DFT results

NiSi(010) (space group Pmmn, orthorhombic) (8.2 Å thin film) was studied in PBEsol, where its WF equals 4.9 eV. Experimentally, NiSi (Pnma) has a work function of 4.82 eV. A (110) film of GaSb (about 9 Å thick, with P for the outermost Sb) was studied in LDA, where its mean nearest-neighbour distance equals 2.430 angstrom, its distance between the outermost atomic planes equals 6.195 angstrom and its minimum distance d_min from a substitution site to any atom in the rest of the slab equals 2.337 angstrom. Within PBE, rhombohedral Bi(11-20) (6.9 Å thin film) is found to have an ionization energy of 4.4 eV. Within PBE, TaNb5W6 (space group Cm, monoclinic) is found to have an average distance between Nb and its 8 nearest neighbours of 2.814 angstrom and an average distance between Ta and its 8 nearest neighbours of 2.822 angstrom. InCl (space group P21/m, monoclinic) was studied in PBE, where its mean high-frequency relative permittivity equals 5.637 and its static refractive index n(0) averaged over directions equals 2.374. stibioclaudetite (SbAsO3) (space group P21/c) was studied in B3LYP, where its theoretical band gap equals 4.8 eV. Fe6CoPdNi2 (space group P4mm, tetragonal) was studied in LDA, where its density of states within about 0.4 eV of the Fermi energy equals 1.043 states/eV per atom, its spin polarisation in the vicinity of the Fermi level equals -52.72 % and its maximum atom-resolved spin moment equals 2.836 μB. A neutral antimony monovacancy (V_Sb) in Ga4SbAs3 (space group P-43m, cubic) (32-atom host supercell) was studied in PBE, where its average outward displacement of the defect's nearest neighbors equals -0.327 angstrom and its max. displacement of host atoms equals 0.327 angstrom. The (010) surface of InGaPAs (space group Cm) (10.2 Å film) was studied in HSE06@PBE, where its electron affinity equals 3.9 eV. Within SCAN, Ta2NbGe6 (space group C222, orthorhombic) is found to have a density of states within about 0.4 eV of the Fermi energy of 0.335 states/eV per atom. Within PBE, NbWMo(11-20) (space group P3m1, trigonal) (11.2 Å thin film) (remark: doubtful: it includes the strain energy of another functional's geometry) is found to have a surface energy of 2.8 J m⁻². Within PBE, Co2NiSi6 (space group I4/mmm, tetragonal) is found to have a V/N of 13 Å^3/atom. Within PBE, a (001) film of Au2Al (approx. thickness 9 Å, Hg instead of the outermost Au) is found to have a density of states within about 0.2 eV of the Fermi energy of 0.383 states/eV per atom. A neutral tantalum monovacancy (V_Ta) in TaWS2Se2 (space group P-6m2, hexagonal) (24-atom cell, μ_i = μ_i(pure element)) was studied in PET-OMAD-S (machine-learned potential) (remark: doubtful: it includes the strain energy of another functional's geometry), where its E_form equals 4.1 eV. Within PBE, a neutral N interstitial in LaAuGe (space group P63mc) (24-atom cell) is found to have a density of states within about 0.4 eV of the Fermi energy of 0.250 states/eV per atom. Within PBE, a neutral tin monovacancy (V_Sn) in Cs2SnI6 (space group Fm-3m, cubic) (36-atom cell, μ_i = μ_i(pure element)) is found to have an E_form of 4.9 eV.